When rhombohedral RhBO3 (R-3c) (wavelength: 589) is calculated with HSE06 with independent particles, at long wavelengths, the independent-particle refractive index n(λ → ∞) from the HSE06 band structure is 2.214 and the long-wavelength birefringence in the independent-particle approximation with HSE06 bands is 0.082. We ran HSE06 with independent particles, at long wavelengths on CuPN2 (I-42d) (wavelength: 589) and found that its independent-particle refractive index n(λ → ∞) from the HSE06 band structure is 2.24 and its long-wavelength birefringence in the independent-particle approximation with HSE06 bands is 0.013.